DFT results

[HSE06@PBE] ZrSi3O8 [Fmm2], -2% uniaxial strain parallel to [001]: computed Eg = 6.57 eV